Calculated properties

Task: estimate the LC-ωPBE-D3(BJ)/SMD//B3LYP-D4 result for H3PO4-mediated Y–O bond scission in the Y2O3 model cluster YF2(H2O)-OY(OH)2(H2O) in water (with 3 extra explicit water molecules and 1 M etchant, route where the new group first attaches to the metal) (remark: this method missed its lab check; the change with temperature is unreliable; rough, as its top isn't a saddle; the metal has fewer neighbors than in many solids, so may react far more easily than its film; the metal may hold too few waters; ωB97M-V's barriers on metals are below measured ones; forms with a further bridge, which can be much lower, were left out).
Answer: log10 of the Eyring rate per bond in s⁻¹ (80 °C, 1 mol/L of etchant) 7.2 and log10 of the Eyring rate per bond in s⁻¹ (160 °C, 1 mol/L of etchant) 8.0

Q: What does PBE0-D3(BJ)/SMD//B3LYP-D4 give for Si-Si bond cleavage in Si(SiH3)F2-SiH3 (a cluster model of silicon) by F⁻ in aqueous solution (4 additional explicit water molecules, 1 M etchant, associative mechanism) (remark: this method missed its lab check; the change with temperature is unreliable)?
A: The log10 of the Eyring rate per bond in s⁻¹ (80 °C, 1 mol/L of etchant) is 3.0.

Task: estimate the PBE0-D3(BJ)/SMD//B3LYP-D4 result for HF-mediated In–N bond scission in the InN model cluster In(OH)2(H2O)-NHIn(OH)2(H2O) in water (with 3 extra explicit water molecules and 1 M etchant, route where the new group first attaches to the metal) (remark: this method missed its lab check; the change with temperature is unreliable; the metal has fewer neighbors than in many solids, so may react far more easily than its film; the metal may hold too few waters; ωB97M-V's barriers on metals are below measured ones; forms with a further bridge, which can be much lower, were left out).
Answer: log10 of the Eyring rate per bond in s⁻¹ (80 °C, 1 mol/L of etchant) 4.9

Q: What does r2SCAN-D4/SMD//B3LYP-D4 give for H3O⁺-assisted cleavage of the Si–N bond by H3PO4 in water for the Si(CH3)(OH)2-NHSiH3 cluster model of SiCN (extra explicit H2O: 3, etchant: 1 mol/L, preassociated, mechanism: associative) (remark: this method missed its lab check; the change with temperature is unreliable; ωB97M-V's Si-N barriers are far below those from measured etch rates)?
A: The log10 of the Eyring rate per bond in s⁻¹ (80 °C, 1 mol/L of preassociated etchant) is 5.2 and the log10 of the Eyring rate per bond in s⁻¹ (160 °C, 1 mol/L of preassociated etchant) is 4.5.

Q: What does LC-ωPBE-D3(BJ)/SMD//B3LYP-D4 give for aqueous Si–N bond cleavage in Si(NHSiH3)F2-NHSiH3 (Si3N4 cluster model) by H2O with the assistance of NH3 (3 additional explicit water molecules, 1 M etchant, associative mechanism) (remark: this method missed its lab check; the change with temperature is unreliable; ωB97M-V's Si-N barriers are far below those from measured etch rates)?
A: The log10 of the Eyring rate per bond in s⁻¹ (80 °C, 1 mol/L of etchant) is 5.1.

Q: What does ωB97M-V/C-PCM//B3LYP-D4 give for the aqueous cleavage of the Si-N bond of Si(OH)3-N(SiH3)2 (a cluster model of silicon nitride) by H2O2 (keeping its O-O bond) (3 further explicit waters, etchant at 1 mol/L, associative path) (remark: this method missed its lab check; the change with temperature is unreliable; ωB97M-V's Si-N barriers are far below those from measured etch rates)?
A: The log10 of the Eyring rate per bond in s⁻¹ (80 °C, 1 mol/L of etchant) is -4.7.

Q: What does LC-ωPBE-D3(BJ)/SMD//B3LYP-D4 give for Si-O bond scission in Si(OSiH3)(CH3)2-OSiH3 (low-k OSG cluster model) by aqueous HF in the presence of H3PO4 (extra explicit H2O: 3, etchant: 1 mol/L, preassociated, mechanism: associative) (remark: this method missed its lab check; the change with temperature is unreliable)?
A: The log10 of the Eyring rate per bond in s⁻¹ (80 °C, 1 mol/L of preassociated etchant) is -1.2 and the log10 of the Eyring rate per bond in s⁻¹ (160 °C, 1 mol/L of preassociated etchant) is -0.5.

Task: estimate the LC-ωPBE-D3(BJ)/SMD//B3LYP-D4 result for the aqueous AlCl2(H2O)-OAl(OH)2(H2O) + F⁻ reaction (Al–O cleavage, Al2O3 cluster model) (with 3 extra explicit water molecules and 1 M etchant, route where the new group first attaches to the metal) (remark: this method missed its lab check; the change with temperature is unreliable; the metal has fewer neighbors than in many solids, so may react far more easily than its film; the metal may hold too few waters; ωB97M-V's barriers on metals are below measured ones; forms with a further bridge, which can be much lower, were left out).
Answer: log10 of the Eyring rate per bond in s⁻¹ (80 °C, 1 mol/L of etchant) 6.1